First-principles data

According to HSE, CdNaAgSiS4 in I-4 has a formation energy of -0.78 eV per atom.
At the vdW-DF-cx level, MoWTaP3 in R3 (remark: doubtful: it includes the strain energy of another functional's geometry) shows a formation energy of -0.71 eV per atom.
At the GGA-PBEsol level, Ba4N3F in Pm-3m shows a formation energy of -0.91 eV per atom.
At the r²SCAN level, Rb3NaH4Po4 in Imm2 shows a formation energy of -0.54 eV per atom.
According to GGA-PBEsol, SnIn7Au4 in P-43m has a formation energy of -0.24 eV per atom.
At the PET-OMat-S (machine-learned potential) level, AgYLaNa in P4mm shows a formation energy of -0.04 eV per atom.
According to BEEF-vdW, Ga3NiCu2Zr3 in P-62m has a formation energy of -0.49 eV per atom.
At the r²SCAN level, Pt4Fe in I4/m shows a formation energy of -0.19 eV per atom.
At the PET-OMAD-S (machine-learned potential) level, Sc3Mg5 in I4/mmm shows a formation energy of -0.02 eV per atom.
At the GGA-PBEsol level, Cu2Pt3Mo in P4/mmm shows a formation energy of -0.24 eV per atom.
At the PET-OMat-S (machine-learned potential) level, Mo2RhPt in Pmmm shows a formation energy of -0.25 eV per atom.
According to GGA-PBEsol, Sn3Zn3SbP5 in Cm (remark: doubtful: it relaxed to a cell whose proportions differ from the given one's by over 8%) has a formation energy of -0.09 eV per atom.
According to HSE, MgSc2HfN4 in P2/m has a formation energy of -1.85 eV per atom.
At the r²SCAN level, KCsTe in R-3m shows a formation energy of -1.22 eV per atom.
At the optB88-vdW level, GaInPd2 in P4/mmm shows a formation energy of -0.47 eV per atom.
According to r²SCAN, TlYGeBr6 in P312 has a formation energy of -1.50 eV per atom.
According to r2SCAN-L, Zn4BeMgSe2Te4 in Cm has a formation energy of -0.68 eV per atom.
At the GGA-PBEsol level, Pb2Cd2S3Se in R-3m shows a formation energy of -0.53 eV per atom.
According to r2SCAN+SOC, PtNb4 in C2/m (remark: doubtful: it includes the strain energy of another functional's geometry) has a formation energy of -0.26 eV per atom.
At the r2SCAN+D3(BJ) level, KRbPdO2 in C2/m (remark: doubtful: it includes the strain energy of another functional's geometry) shows a formation energy of -1.20 eV per atom.
At the GGA-PBEsol level, HgTl2PbBr4 in C2/m shows a formation energy of -0.81 eV per atom.
According to GGA-PBEsol, TaWCN in P-6m2 has a formation energy of -0.64 eV per atom.
According to GGA-PBEsol, BeMg3P2N6 in P1 has a formation energy of -1.06 eV per atom.
At the PET-MAD-S 1.6 (machine-learned potential) level, Ti2ZrScP2 in I4mm shows a formation energy of -1.27 eV per atom.